We ran HSE06 hybrid DFT on monoclinic RbBe4As2P (space group C2/m, monoclinic) (remark: doubtful: it includes the strain energy of another functional's geometry) and found that its enthalpy of mixing ΔH_mix from the R-3m end members RbBe4P3 and RbBe4As3 is 9.686 meV/atom.

We ran r²SCAN+SOC on a neutral Nb vacancy (site 1 of 4) in Hf2Nb4CN5 (space group P3m1) (48-atom cell, from the pure elements) (remark: doubtful: it includes the strain energy of another functional's geometry) and found that its ΔEf is 4.20 eV.

We ran r²SCAN+D3(BJ)-ATM on a (110)-oriented monoclinic Ba2Ir3O8 surface (space group C2/m, monoclinic) (16.7 Å film) and found that its electronic density of states near the Fermi level (within about 0.2 eV) is 0.485 states/eV per atom.

We ran DFT (PBEsol) on Bi substituting for P in YCo2P2 (space group P-3m1) (1 in 12) and found that its substitution energy is 3.20 eV.

We ran TASK on NbTeSeI2 (space group C2/m) and found that its calculated band-gap energy is 1.15 eV.

We ran N12 on a (0001)-oriented rhombohedral Ti3Mo2 surface (space group R-3m, rhombohedral) (9.1 Å film) and found that its electronic density of states near the Fermi level (within about 0.2 eV) is 1.387 states/eV per atom.

We ran r2SCAN meta-GGA on neutral interstitial hydrogen in monoclinic AgCuSnTe3 (space group P21/m, monoclinic) (24-atom cell, from the pure elements) and found that its ΔEf is 0.39 eV.

We ran HSE12 on a sheet of IrSnS4 (space group C2/m) (2 layers) and found that its electronic density of states near the Fermi level (within about 0.2 eV) is 0.366 states/eV per atom.

When a neutral lead-on-sulfur antisite defect in trigonal MgPb2S2Se (space group P-3m1, trigonal) (24-atom cell) is calculated with DFT-LDA (remark: doubtful: the moment doesn't fit the electron count, so bands are partly filled on this k-mesh), the net spin magnetic moment per cell is 1.611 μB and the highest spin magnetic moment among all atomic sites is 0.773 μB.

We ran DFT (PBEsol) on a neutral hafnium-on-titanium antisite defect (site 2 of 2) in monoclinic HfTi4MoN6 (space group C2/m, monoclinic) (36-atom cell, from the pure elements) and found that its ΔEf is 0.19 eV.

When the (100) surface of TiMnO4 (space group I-4m2) (5.6 Å film) is calculated with r2SCAN meta-GGA, the E_vac − E_VBM is 6.35 eV.

When a (110) film of WRh8 (about 11 Å thick ({100} on the underlying cubic axes)) is calculated with vdW-DF-cx, the WF is 4.79 eV.

When orthorhombic Ga2BiSbO8 (space group Cmmm, orthorhombic) is calculated with SevenNet-0 (machine-learned potential), the heat of formation is -1.41 eV atom⁻¹.

When Al substituting for Hf in HfSi2 (space group C2/c) (1 in 10) is calculated with PET-OMAD-S (machine-learned potential), the substitution energy is 3.22 eV.

We ran r2SCAN meta-GGA on a (100) surface slab of Pd2Au6Al (about 14 Å thick (on the ordered crystal's own axes), with Cu for the outermost Au) and found that its calculated band-gap energy is 0.00 eV.

When orthorhombic MgLa2O4 (space group Cmce, orthorhombic) is calculated with WC, the calculated band-gap energy is 3.34 eV.